First-principles data

compound & symmetry & functional & remark & result \\
\hline
MgRuNi2C & P4/mmm & HSE06 hybrid DFT & doubtful: it includes the strain energy of another functional's geometry & E_f -0.19 eV per atom \\
CoPtNi2 & P4/mmm & r2SCAN meta-GGA & - & theoretical E_gap 0.00 eV \\